Calculated properties

compound	space group	system	functional	remark	result
thermal ALD of CuAl2 on Al/Cu-terminated θ-CuAl2(101) from Cu(hfac)(cod), then AlH(CH3)2	-	doses: 10 Pa for 2 s then 100 Pa for 10 s, with 5 s purges, cod: 1,5-cyclooctadiene, hfac: hexafluoroacetylacetonate	a mean-field microkinetic model on r²SCAN+rVV10//rev-vdW-DF2 (worse than guessing on published processes)	this model missed its lab check; the precursor already loosens a ligand as it lands; the model has no sink for the precursor's carbon, so any that stays limits growth; saturation is unsure, as dense layers rebuild the surface; no growth of CuAl2, with solid AlF3 favoured; that may be false, as this functional puts deposition too far uphill; the co-reactant alone keeps depositing its own metal	net Al growth per cycle (100 °C) 0.00 atoms/nm²; net Cu growth per cycle (100 °C) 0.00 atoms/nm²
baddeleyite-type hafnium dioxide	-	N-Sc pair (N_O–Sc_Hf), charge -1, spin 1/2, on the O site with 4 Hf at a mean 2.20 Å, about C1 symmetry, nucleus: O with 4 Hf at 2.12 to 2.29 Å, 2.61 Å from the atom with the most spin	r²SCAN on HSE06 geometries	this charge is never the stable one; in a test radical the isotropic part was over 25% off the all-electron value	isotropic ¹⁷O hyperfine coupling a -12.2 MHz; axial ¹⁷O hyperfine coupling b (A∥ = a + 2b) -4.86 MHz
hexagonal lanthanum(III) oxide	No. 164	F-Hf pair (F_O–Hf_La), minimum-energy configuration at every charge state	hybrid DFT (HSE06)	the supercell may bias an open shell's anisotropy; it may have changed its form; not checked against measurements	change in formation energy at -2% biaxial strain in the (001) plane (charge -1, Fermi level at the valence band top) 37 meV
Hf on Mo's site near the interface of amorphous HfO2 on monolayer MoS2	-	3.0 Å into the monolayer MoS2 from interface 2, at a site bonded to 6 S	r²SCAN+rVV10	one site in one model	transition level above valence band of monolayer MoS2 (-1/-2) 0.93 eV
gaseous SiMe3(iPr)	-	name: isopropyltrimethylsilane	G0W0@ωB97X-D3(BJ)//ωB97X-D3(BJ)	not checked against measurements	binding energy of occupied level 12 (counted from the highest, with levels of like energy grouped) 22.0 eV; binding energy of occupied level 13 (counted from the highest, with levels of like energy grouped) 22.8 eV; binding energy of occupied level 14 (counted from the highest, with levels of like energy grouped) 24.6 eV
solid Sn(C5H8NS2)(tBu)2Cl (C5H8NS2 has SMILES S=C([S-])N1CCCC1)	-	molecular crystal in P21/c with Z = 8 in the primitive cell, ordered approximant of a disordered structure	rev-vdW-DF2	this method missed its lab check on differences between like compounds; this functional's sublimation energies depend on the pseudopotentials	static sublimation energy (no vibrations) 137.9 kJ/mol; sublimation enthalpy at 298 K (estimated as the static energy minus 2RT) 132.9 kJ/mol; energy to separate the crystal into unrelaxed molecules 143.3 kJ/mol; energy change of a free molecule on relaxing from its shape in the crystal -5.4 kJ/mol
C2H5(a) → CH3CH(a) + H(a) on Al-terminated Al3Ti(110) predosed to a coverage of 10.7 C atoms/nm²	-	supercell area of 1.4 nm²	rev-vdW-DF2	the layer has a lower arrangement that the search missed; the barrier may be too high, as the path starts above the reactants' lowest state; the surface itself rearranges; counts from the reactant's rearranged layer; the top may be too high, as its layer is in a higher form than the reactant's; may include a further rebuilding of the surface	C-H distance in the transition state (breaking bond) 1.59 Å; magnitude of the transition state's imaginary frequency (rigid slab) 1220 cm-1; zero-point correction to the forward barrier -0.15 eV
the reaction SiH2I2* → SiHI2* + H* on Si-terminated IrSi(011) (axes b < a < c) precovered with 2.5 CH2CHCH2 per nm²	-	1.57 nm² cell	harmonic transition-state theory on rev-vdW-DF2	this method missed its lab check on clean surfaces' barriers	log10 of the reaction probability per collision from the gas (300 °C, if the layer doesn't block it) -3.3
Co substituting for Rh at the Σ3 (112)[1-10] symmetric tilt grain boundary in RhAl with the CsCl structure	-	solute on the Rh site 1.4 Å away from the interface plane, boundary area of 0.87 nm² per solute atom	DFT (r2SCAN)	not checked against measurements	segregation energy from a substitutional site in bulk RhAl (negative if bound) -0.17 eV
gallium(III) nitride (GaN)	-	Mo-for-Ga substitution, charge +2, spin 1/2, about Cs symmetry, nucleus: Mo with 4 N at 1.90 to 1.93 Å, part of the defect and with the most spin	DD-PBE0 on HSE06 geometries	not checked against measurements	quadrupole coupling eQVzz/h of ⁹⁵Mo -6.00 MHz
zirconium disilicide (ZrSi2)	No. 63	isolated [001] nanowire with a diameter of 1.56 nm, made, 42 atoms/cell, cell formula Zr14Si28	PBEsol on rescaled r²SCAN geometries	partly reconstructed from the ideal cut	density of states at the Fermi level 0.556 states/(eV atom)
amorphous InGaO_x (In/Ga = 1/2)	-	O atom (bonded to 3 Ga; 3.12 Å from the defect) at an O vacancy with one H 3.4 Å away (charge +1; as H on metal; the missing O was bonded to 1 In and 3 Ga; the metals nearest to the vacant site are Ga at 1.8 Å, Ga at 2.0 Å, Ga at 2.2 Å, In at 2.7 Å and Ga at 3.3 Å)	LAK on r²SCAN geometries	such values missed their lab check; a learned potential made the glass	quadrupole coupling C_Q of ¹⁷O 5.05 MHz
silicon (100) surface in the 2×1 reconstruction with one fluorine atom bonded to each dimer atom	-	C atom (in C4F5; bonded to 2 F and C; C-F 1.30 to 1.31 Å, C-C 1.34 Å) of reacted hexafluorobutadiene (split into C4F5 (on Si) and F (on Si)), areal coverage of 0.85 per square nanometer	r²SCAN+rVV10	other products may be lower	height above the adsorbate-free surface's top heavy atom 1.1 Å
shorted thin-film capacitor of wurtzite-structured Zn0.67Mg0.33O(0001) with V-terminated VN(111) as top and bottom electrodes	-	8-cation-plane film, zigzag-chain ordered alloy, rock-salt VN electrodes strained in-plane to match the film, single domain, plane 1 at the interface that P points away from	r²SCAN+rVV10	not checked against measurements; an electrode reconstructed; an interface reacted	density of states at the Fermi level in cation plane 7 0.040 per eV per cation; density of states at the Fermi level in cation plane 8 0.076 per eV per cation
single hydrogen atom at an oxygen vacancy site in amorphous In-Hf-Zn oxide, cation ratio In:Hf:Zn = 3:1:2	-	-	DD-PBE0	a learned potential made the glass; not checked against measurements	standard deviation over sites of the reaction energy per H of filling the vacancy from H2 gas (charge 0 when empty and +1 when filled, Fermi level at the conduction band minimum) 0.55 eV; standard deviation over sites of the reaction energy per H of filling the vacancy from H2 gas (charge +2 when empty and +1 when filled, Fermi level at the conduction band minimum) 0.37 eV
iridium(111) carrying a quarter monolayer of oxygen in fcc hollows, (2×2)	-	band of the O-H stretch of weakly hydrogen-bonded OH bonded to two Ir (one mode per cell) at the reacting site after the step RuCp2 → C10H9Ru* + H* (RuCp2 dissociates at a C-H bond of a ring), 1.0 nm² surface cell	r²SCAN+rVV10	such values missed their lab check in r2SCAN+rVV10; the product may have lower forms; rough for a hydrogen-bonded group	anharmonic wavenumber (Morse estimate) 2962 cm-1
reaction cyclo[CCHCHCHCHCH]* → CHCHCHCHCHC* on Al/Ru-terminated RuAl(110)	-	-	harmonic transition-state theory on rev-vdW-DF2	this method missed its lab check on barriers	log10 of the forward rate constant in s⁻¹ (200 °C) 7.5; log10 of the forward rate constant in s⁻¹ (300 °C) 8.5; log10 of the forward rate constant in s⁻¹ (400 °C) 9.2; log10 of the backward rate constant in s⁻¹ (300 °C) 7.4
In-Ga-Zn oxide (amorphous, 2:3:1 metal atomic ratio)	-	O atom (neighbours Ga at 1.84 Å (which has 5 O), Ga at 1.87 Å (4 O)), undefected host, quenched structure no. 5, broadening width 1 eV, energies corrected to reproduce the experimental peak in ZnO	r²SCAN with half a core hole	not checked against measurements; a learned potential made the glass	peak cross-section of the O K-edge absorption (1st of 3 peaks) 1.50 Mb; peak cross-section of the O K-edge absorption (2nd of 3 peaks) 0.52 Mb; peak cross-section of the O K-edge absorption (3rd of 3 peaks) 0.45 Mb
amorphous InZnO_x (In/Zn = 5/1)	-	In atom (bonded to 6 O; 2.94 Å from the defect) at interstitial H (charge -1; as H on metal; nearest metals In at 1.8 Å, Zn at 1.9 Å, In at 2.8 Å, Zn at 2.9 Å and In at 2.9 Å)	DFT (r2SCAN)	not checked against measurements; a learned potential made the glass; usually not the lowest form at this charge; without the cell's charged background, about 0.2 eV higher per unit of positive charge; with the core hole its sign may differ	initial-state In 1s binding-energy shift (relative to its element's mean in the defect-free film) -0.13 eV; initial-state In 1s binding-energy shift (relative to the same atom without the defect) -0.21 eV
4H-SiC(000-1) passivated with hydrogen except at the sites involved	-	reaction F* + H* → HF(g) (recombinative desorption) at two neighbouring top atoms (C-F and C-H), cell area 0.98 nm²	transition-state theory on r²SCAN+rVV10	this method missed its lab check on barriers; a spin crossing wasn't calculated	log10 of the rate constant of crossing the barrier in s⁻¹ (1100 °C) 4.3; log10 of the rate constant of crossing the barrier in s⁻¹ (1350 °C) 6.0; log10 of the rate constant of crossing the barrier in s⁻¹ (1600 °C) 7.2
2×1 dimer-reconstructed (100) face of Si0.5Ge0.5, with one Cl bonded to each dimer atom, once it has adsorbed 6.5 × 10¹⁴ O cm⁻²	-	1.23 nm² supercell	r²SCAN+rVV10	a rebuilt layer, which a real surface needn't reach; one random arrangement of the alloy	mean Bader charge before the modification (lifted surface Si bonded to 3 O of the added atoms) 0.56 e; mean Bader charge after the modification (lifted surface Si bonded to 3 O of the added atoms) 2.96 e; mean length of the intact back bonds to Ge before the modification (lifted surface Si bonded to 3 O of the added atoms) 2.401 Å; mean length of the intact back bonds to Ge after the modification (lifted surface Si bonded to 3 O of the added atoms) 2.402 Å
clean Mo(110) surface	-	band of the rock of CH3 bonded to three Mo (the higher in wavenumber of 2 such; one mode per cell) at the reacting site after the step AlMe3 → AlMe2* + Me*, 1.1 nm² surface cell	DFT (PBEsol)	not checked against measurements; the product may have lower forms	infrared intensity (per cell, field normal to the surface) 0.0 km/mol
Ru(0001), with a full layer of H in fcc hollows	-	Hf atom (in C16H41HfN4, which has no bond to the surface; bonded to 4 N) of reacted Hf(NEt2)4 (turned into C16H41HfN4 (with H from the slab, with no bond to the surface)), coverage 0.63 per nm²	PBEsol ΔSCF on r²SCAN+rVV10 geometries	its lab check passed, but had no case like this; its calibration, in a metal, may not carry over; other products may be lower; a charge-transfer final state, so the main line may lie higher; less sure for a transition metal in a compound	core-level Hf 4f7/2 binding energy (from the Fermi level, calibrated to one measured line) 15.74 eV
aluminum nitride (AlN)	-	Os-for-Al substitution, charge 0, spin 1/2, about Cs symmetry, nucleus: N with 3 Al at 1.85 to 1.88 Å and 1 Os at 2.04 Å, 2.04 Å from the atom with the most spin, mean of 2 alike	r²SCAN on HSE06 geometries	in a test radical the isotropic part was over 25% off the all-electron value	isotropic ¹⁴N hyperfine coupling a 7.95 MHz; axial ¹⁴N hyperfine coupling b (A∥ = a + 2b) 4.41 MHz
structurally rearranged amorphous Si3N4 surface bearing NH2 and NH groups	-	recoil ejection of N from the surface, single recoil event of 11.79 eV, N knocked outward at 0° to the surface normal, starting 2.80 Å below the highest atom, 3 N-Si bonds to the substrate, 1.16 nm² supercell at 0 K	r²SCAN molecular dynamics	a learned potential made the glass	gain in potential energy (at 74.35 fs) 9.89 eV
baddeleyite (zirconium oxide)	-	Ca-vacancy pair (Ca_Zr–Vac_O), charge +1, spin 1/2, on the O site with 3 Zr at a mean 2.09 Å, about C1 symmetry, nucleus: O with 4 Zr at 2.15 to 2.27 Å, 2.73 Å from the atom with the most spin	r²SCAN on HSE06 geometries	this charge is never the stable one; in a test radical the isotropic part was over 25% off the all-electron value	isotropic ¹⁷O hyperfine coupling a -4.30 MHz; axial ¹⁷O hyperfine coupling b (A∥ = a + 2b) -4.13 MHz
gaseous (SiCl3)2O	-	name: hexachlorodisiloxane	binary-encounter-Bethe (BEB) theory on G0W0 levels//ωB97X-D3(BJ)	not checked against measurements	electron-impact ionization rate coefficient (Maxwellian electrons, kT = 2 eV) 3e-16 m³/s; electron-impact ionization rate coefficient (Maxwellian electrons, kT = 3 eV) 3.4e-15 m³/s; electron-impact ionization rate coefficient (Maxwellian electrons, kT = 5 eV) 2.8e-14 m³/s; electron-impact ionization rate coefficient (Maxwellian electrons, kT = 10 eV) 1.7e-13 m³/s
an O vacancy near the interface of orthorhombic Hf0.5Zr0.5O2(100) on amorphous Al2O3	-	3.3 Å into the orthorhombic Hf0.5Zr0.5O2 from interface 1, at a site bonded to 1 Hf + 2 Zr	hybrid DFT (HSE06)	one site in one model; this method missed its lab check	transition level above valence band of amorphous Al2O3 (+1/0) 4.02 eV; transition level below conduction band of amorphous Al2O3 (+1/0) 1.42 eV; transition level above valence band of orthorhombic Hf0.5Zr0.5O2 (0/-2) 5.18 eV; transition level below conduction band of orthorhombic Hf0.5Zr0.5O2 (0/-2) 0.39 eV; transition level above valence band of amorphous Al2O3 (0/-2) 4.92 eV; transition level below conduction band of amorphous Al2O3 (0/-2) 0.52 eV
corundum (aluminium oxide)	-	Mo interstitial, spin state with total moment 1 μB for defect charge -1 and 0 μB for defect charge -2	HISS	one charge is never the lowest (negative U); such barriers missed their lab check, and real ones can be far lower	classical capture barrier from the configuration-coordinate curves (electron capture at charge -1) 0.15 eV; Marcus capture barrier (electron capture at charge -1) 0.14 eV
adjacent Re_Mo–O_Se complex in free-standing monolayer 2H-MoSe2	-	-	r²SCAN+rVV10	not checked against measurements	binding energy (positive if they attract) (between neutral defects) -0.08 eV
a-InGaZnO4 at a low density of 4.75 g/cm³	-	O atom (of a hydroxyl; neighbours Zn at 1.98 Å (which has 4 O), Zn at 2.10 Å (3 O), In at 2.54 Å (6 O); H at 0.966 Å; 0.97 Å from the defect) at interstitial H (charge -1; as a hydroxyl; nearest metals Zn at 2.6 Å, Zn at 2.7 Å, In at 3.0 Å, Ga at 3.5 Å and In at 3.8 Å)	LAK on r²SCAN geometries	such values missed their lab check; a learned potential made the glass; the structure isn't a minimum in HSE06; metals trap two of the electrons, and in HSE06 such forms are almost never as stable as charge +1; includes a lasting rearrangement of the glass	quadrupole coupling C_Q of ¹⁷O -6.61 MHz; field-gradient asymmetry η 0.26
alpha-quartz SiO2	P3221	Ge on Si's site next to Zr on Si's site, net spin 0 μB at charge 0 and 1 μB at charge -1	HISS	the same atoms are lower as another defect; the pair isn't bound at some charges; such values missed their lab check	relaxation energy (charge 0, from the geometry of charge -1) 3.41 eV